Calculated properties

According to HSE06 band edges on the r²SCAN+rVV10 line-up, a shorted capacitor of tetragonal (P4mm) BaTiO3 (001) between VN(001) electrodes (16 cation planes thick, ending in TiO2 below and BaO above, rock-salt VN strained to fit the film, abrupt single-domain model, polarized away from the top interface) (remark: this method missed its lab check; carriers spilled into the film in r2SCAN+rVV10, so barriers and fields reflect a pinned band edge, not the interface) has an electron barrier (interface that the polarization points away from) of -0.02 eV, an electron barrier (interface that the polarization points toward) of 0.31 eV, a hole barrier (interface that the polarization points away from) of 3.36 eV and a hole barrier (interface that the polarization points toward) of 3.03 eV. At the spin-polarized r²SCAN+rVV10 on geometries relaxed without spin level, a slab of Pca2_1 HfO2(111) in contact on both sides with the (111) surface of short-circuited chromium electrodes (6-cation-plane slab, chromium in the bcc structure strained in plane to fit the ferroelectric, abrupt interfaces, no domain walls, polarization taken relative to the cubic CaF2-type phase) (remark: the same calculation in HSE06 missed its lab check; the electrode is strained by up to 5.6%; sensitive to spin) shows an electron barrier (interface that the polarization points away from) of 1.24 eV, an electron barrier (interface that the polarization points toward) of 1.82 eV, a hole barrier (interface that the polarization points away from) of 3.76 eV and a hole barrier (interface that the polarization points toward) of 3.18 eV. According to r²SCAN+rVV10, a shorted capacitor of wurtzite Al0.67Sc0.33N (0001) between Pt(111) electrodes (8 cation planes thick, ordered alloy with zigzag chains of the rarer cation, fcc Pt strained to fit the film, single domain, with 1/3 O added for each outermost cation at its top interface, polarized toward the top interface) (remark: the same calculation in HSE06 missed its lab check; an interface reacted) has an electron barrier (interface that the polarization points away from) of 1.66 eV, an electron barrier (interface that the polarization points toward) of 0.93 eV, a hole barrier (interface that the polarization points away from) of 1.39 eV and a hole barrier (interface that the polarization points toward) of 2.12 eV. At the PBEsol on r²SCAN+rVV10 geometries level, a shorted MFM capacitor with a Pca21 ZrO2(001) ferroelectric layer and SrVO3(001) electrodes (SrO termination) (8 metal-cation planes, cubic perovskite SrVO3 coherently strained to the film, abrupt and single-domain, polarization relative to the cubic fluorite phase) (remark: the same calculation in HSE06 missed its lab check; the electrode is strained by up to 6.3%; sensitive to spin) shows an electron barrier (interface that the polarization points away from) of 1.20 eV, an electron barrier (interface that the polarization points toward) of 1.78 eV, a hole barrier (interface that the polarization points away from) of 2.63 eV and a hole barrier (interface that the polarization points toward) of 2.06 eV. According to spin-polarized r²SCAN+rVV10 on geometries relaxed without spin, a shorted capacitor of wurtzite Al0.67Sc0.33N (0001) between Mo(110) electrodes (8 cation planes thick, ordered alloy with zigzag chains of the rarer cation, bcc Mo strained to fit the film, single domain, with Mg in place of all the outermost cations at its top interface, polarized toward the top interface) (remark: the same calculation in HSE06 missed its lab check; an interface reacted) has an electron barrier (interface that the polarization points away from) of 0.80 eV, an electron barrier (interface that the polarization points toward) of 1.04 eV, a hole barrier (interface that the polarization points away from) of 2.38 eV and a hole barrier (interface that the polarization points toward) of 2.14 eV. According to spin-polarized r²SCAN+rVV10 on geometries relaxed without spin, a shorted capacitor of polar (Pca21) ZrO2 (001) between Ti-ended TiN(111) electrodes (8 cation planes thick, rock-salt TiN strained to fit the film, abrupt single-domain model, polarization counted from cubic fluorite, with 1/2 O added and 1/2 H added for each outermost cation at its top interface, polarized away from the top interface) (remark: the same calculation in HSE06 missed its lab check; a band edge is near the Fermi level in r2SCAN+rVV10, so carriers may spill into the film; electrons in the film probably pin an interface's barrier) has an electron barrier (interface that the polarization points away from) of 0.81 eV, an electron barrier (interface that the polarization points toward) of 0.22 eV, a hole barrier (interface that the polarization points away from) of 3.61 eV and a hole barrier (interface that the polarization points toward) of 4.21 eV. According to HSE06 band edges on the r²SCAN+rVV10 line-up, a short-circuited capacitor of (100)-oriented tetragonal HfO2 (space group P42/nmc) with (0001)-oriented ruthenium electrodes (8 cation planes thick, clamped to the polar phase's lattice, pseudocubic indices, fourfold axis in the plane along the polar phase's long axis, hcp Ru strained to fit the film, abrupt single-domain model) (remark: this method missed its lab check; the electrode is strained by up to 6.4%; the film's middle turned polar) has an electron barrier (mean of both interfaces) of 2.69 eV and a hole barrier (mean of both interfaces) of 3.35 eV. According to HSE06 band edges on the r²SCAN+rVV10 line-up, (001)-oriented polar orthorhombic HfO2 (space group Pca2_1) between short-circuited titanium-terminated TiN(111) electrodes (8 cation planes thick, rock-salt TiN strained to fit the film, abrupt single-domain model, polarization counted from cubic fluorite, with 1/2 O removed and 1/2 N added for each outermost cation at its top interface, polarized away from the top interface) (remark: this method missed its lab check) has an electron barrier (interface that the polarization points away from) of 1.97 eV, an electron barrier (interface that the polarization points toward) of 1.70 eV, a hole barrier (interface that the polarization points away from) of 4.17 eV and a hole barrier (interface that the polarization points toward) of 4.43 eV. At the RPBE on r²SCAN+rVV10 geometries level, a short-circuited asymmetric capacitor of tetragonal PbTiO3 (001) (P4mm) on SrRuO3(001) with SrO termination, topped by Ag(001) (17-cation-plane film with TiO2 terminations, cubic-perovskite SrRuO3 and fcc Ag matched to the film in-plane lattice, sharp interfaces, single domain, P pointing toward the bottom interface) (remark: the same calculation in HSE06 missed its lab check; the top electrode is strained by up to 5.0%; sensitive to the k-mesh; carriers spilled into the film in r2SCAN+rVV10, so barriers and fields reflect a pinned band edge, not the interface) shows an electron barrier (interface that the polarization points away from) of 0.78 eV, an electron barrier (interface that the polarization points toward) of -0.37 eV, a hole barrier (interface that the polarization points away from) of 0.93 eV and a hole barrier (interface that the polarization points toward) of 2.08 eV. At the LDA on r²SCAN+rVV10 geometries level, a shorted capacitor of wurtzite Al0.67Sc0.33N (0001) on Ti-ended TiN(111) and under W(110) (8 cation planes thick, ordered alloy with zigzag chains of the rarer cation, rock-salt TiN and bcc W strained to fit the film, abrupt single-domain model, polarized toward the top interface) (remark: the same calculation in HSE06 missed its lab check; the bottom electrode is strained by up to 5.6%) shows an electron barrier (interface that the polarization points away from) of 0.49 eV, an electron barrier (interface that the polarization points toward) of 1.18 eV, a hole barrier (interface that the polarization points away from) of 2.34 eV and a hole barrier (interface that the polarization points toward) of 1.66 eV. According to PBEsol on r²SCAN+rVV10 geometries, a short-circuited capacitor of tetragonal P4mm PbZr0.5Ti0.5O3(001) with TiC(001) electrodes (17 cation planes thick, ending in (Zr,Ti)O2, ordered alloy, rock-salt TiC strained to fit the film, abrupt single-domain model) (remark: the same calculation in HSE06 missed its lab check; the electrode is strained by up to 7.7%; carriers spilled into the film in r2SCAN+rVV10, so barriers and fields reflect a pinned band edge, not the interface) has an electron barrier (interface that the polarization points away from) of 0.89 eV, an electron barrier (interface that the polarization points toward) of -0.20 eV, a hole barrier (interface that the polarization points away from) of 1.52 eV and a hole barrier (interface that the polarization points toward) of 2.61 eV. At the PBEsol on r²SCAN+rVV10 geometries level, a wurtzite-phase GaN(0001) capacitor with VO2-terminated SrVO3(001) top and bottom electrodes shorted together (8 cation layers in the film, cubic perovskite-type SrVO3 strained to the film's in-plane lattice, sharp-interface monodomain model) (remark: the same calculation in HSE06 missed its lab check; an electrode reconstructed; sensitive to spin; a band edge is near the Fermi level in r2SCAN+rVV10, so carriers may spill into the film; in GaN, electron barriers came out too high and hole barriers too low) shows an electron barrier (interface that the polarization points away from) of 1.21 eV, an electron barrier (interface that the polarization points toward) of -0.26 eV, a hole barrier (interface that the polarization points away from) of 0.72 eV and a hole barrier (interface that the polarization points toward) of 2.18 eV.